4H-SiC:B (P63mc, [B] = 1.0×10²¹ cm⁻³, 2.08% of Si sites), neutral dopants periodically arranged on hexagonal sites (4 C neighbors, symmetry 3m), undoped lattice constants from r2SCAN, SOC omitted by LAK on r²SCAN geometries (remark: not checked against measurements; another form is close in energy, and other methods may prefer it) -> VBM shift upon doping, with host-core alignment 0.117 eV, VBM spectral weight 96 %, proportion of the VBM wavefunction residing on B 1.2 %, shift of the conduction band minimum on doping, referenced to the host atomic cores 0.087 eV, Bloch character retained by the conduction band edge 99 %, projection of the CBM state onto B 0.1 %
diamond-cubic Si (Fd-3m) with 3.12% of its atoms replaced by Te (1.5×10²¹ cm⁻³), neutral dopants in a periodic supercell, undoped r2SCAN lattice parameters, without SOC by LAK on r²SCAN geometries (remark: not checked against measurements) -> VBM shift upon doping, with host-core alignment -0.169 eV, VBM spectral weight 97 %, proportion of the VBM wavefunction residing on Te 5.5 %, shift of the conduction band minimum on doping, referenced to the host atomic cores -0.342 eV, Bloch character retained by the conduction band edge 71 %, projection of the CBM state onto Te 14 %
bulk InAs (F-43m) in which 3.7% of the arsenic sites are occupied by selenium (impurity density 6.6×10²⁰ cm⁻³), non-SOC calculation, ordered array of charge-neutral dopants, undoped r2SCAN+rVV10 cell parameters by HSE06 on r²SCAN geometries (remark: not checked against measurements) -> VBM shift upon doping, with host-core alignment -0.070 eV, VBM spectral weight 98 %, proportion of the VBM wavefunction residing on Se 1.4 %, shift of the conduction band minimum on doping, referenced to the host atomic cores -0.121 eV, Bloch character retained by the conduction band edge 98 %, projection of the CBM state onto Se 1.8 %
diamond-cubic Si (Fd-3m) with 3.12% of its atoms replaced by In (1.5×10²¹ cm⁻³), neutral dopants in a periodic supercell, undoped r2SCAN lattice parameters, without SOC by LAK on r²SCAN geometries (remark: not checked against measurements) -> VBM shift upon doping, with host-core alignment 0.338 eV, VBM spectral weight 80 %, proportion of the VBM wavefunction residing on In 12 %, shift of the conduction band minimum on doping, referenced to the host atomic cores 0.107 eV, Bloch character retained by the conduction band edge 96 %, projection of the CBM state onto In 3.4 %
Al-doped 3C-SiC (F-43m) with 3.7% of the Si sites substituted (1.8×10²¹ cm⁻³), neutral dopants in a periodic supercell, undoped r2SCAN lattice parameters, without SOC by LAK on r²SCAN geometries (remark: not checked against measurements) -> VBM shift upon doping, with host-core alignment 0.135 eV, VBM spectral weight 87 %, proportion of the VBM wavefunction residing on Al 3.4 %, shift of the conduction band minimum on doping, referenced to the host atomic cores 0.081 eV, Bloch character retained by the conduction band edge 99 %, projection of the CBM state onto Al 1.8 %
N-doped SiGe (F-43m, 6.25% of Ge sites substituted, 1.5×10²¹ cm⁻³), ordered alloy, periodic dopants (q = 0, site sym. 3m), undoped r2SCAN cell, w/o SOC by TASK on r²SCAN geometries (remark: not checked against measurements; another form is close in energy, and other methods may prefer it) -> VBM shift upon doping, with host-core alignment -0.113 eV, VBM spectral weight 78 %, proportion of the VBM wavefunction residing on N 2.9 %, valence band edge spin splitting (minority minus majority) -0.043 eV
Si (Fd-3m) doped with 0.781 at.% substitutional Ga (3.9×10²⁰ cm⁻³), neutral dopants in a periodic supercell, undoped r2SCAN lattice parameters, without SOC by r²SCAN (remark: not checked against measurements) -> VBM shift upon doping, with host-core alignment 0.084 eV, VBM spectral weight 93 %, proportion of the VBM wavefunction residing on Ga 4.1 %, shift of the conduction band minimum on doping, referenced to the host atomic cores 0.030 eV, Bloch character retained by the conduction band edge 99 %, projection of the CBM state onto Ga 0.6 %
Zn-site-doped ZnO (P63mc, [Ca]/([Ca]+[Zn]) = 6.25%, N_Ca = 2.6×10²¹ cm⁻³), neutral dopants in a periodic supercell, undoped r2SCAN lattice parameters, without SOC by TASK on r²SCAN geometries (remark: not checked against measurements) -> VBM shift upon doping, with host-core alignment -0.001 eV, VBM spectral weight 89 %, proportion of the VBM wavefunction residing on Ca 0.4 %, shift of the conduction band minimum on doping, referenced to the host atomic cores 0.176 eV, Bloch character retained by the conduction band edge 92 %, projection of the CBM state onto Ca 0.8 %
GaAs (F-43m) with C on 1.56% of the As sites (3.4×10²⁰ cm⁻³), periodic array of neutral dopants, at the undoped r2SCAN lattice, no spin-orbit coupling by LAK on r²SCAN geometries (remark: not checked against measurements) -> VBM shift upon doping, with host-core alignment 0.019 eV, VBM spectral weight 99 %, proportion of the VBM wavefunction residing on C 1.0 %, shift of the conduction band minimum on doping, referenced to the host atomic cores -0.088 eV, Bloch character retained by the conduction band edge 85 %, projection of the CBM state onto C 2.4 %
GaN (space group P63mc) with 1.39% Mg occupancy of the Ga sites (6.1×10²⁰ Mg atoms per cm³), neutral dopants in a periodic supercell, undoped r2SCAN lattice parameters, without SOC by TASK on r²SCAN geometries (remark: not checked against measurements) -> VBM shift upon doping, with host-core alignment 0.044 eV, VBM spectral weight 92 %, proportion of the VBM wavefunction residing on Mg 0.3 %, shift of the conduction band minimum on doping, referenced to the host atomic cores 0.052 eV, Bloch character retained by the conduction band edge 99 %, projection of the CBM state onto Mg 0.1 %
Be-doped InAs (F-43m, 6.25% of In sites substituted, 1.1×10²¹ cm⁻³), non-SOC calculation, ordered array of charge-neutral dopants, undoped r2SCAN+rVV10 cell parameters by HSE06 on r²SCAN geometries (remark: not checked against measurements) -> VBM shift upon doping, with host-core alignment 0.090 eV, VBM spectral weight 96 %, proportion of the VBM wavefunction residing on Be 0.7 %, shift of the conduction band minimum on doping, referenced to the host atomic cores 0.123 eV, Bloch character retained by the conduction band edge 99 %, projection of the CBM state onto Be 2.2 %
Ge-doped InP (F-43m, 6.25% of In sites substituted, 1.2×10²¹ cm⁻³), non-SOC calculation, ordered array of charge-neutral dopants, undoped r2SCAN+rVV10 cell parameters by r²SCAN (remark: not checked against measurements; its carriers are neither clearly free nor bound) -> VBM shift upon doping, with host-core alignment -0.065 eV, VBM spectral weight 98 %, proportion of the VBM wavefunction residing on Ge 0.6 %, valence band edge spin splitting (minority minus majority) 0.005 eV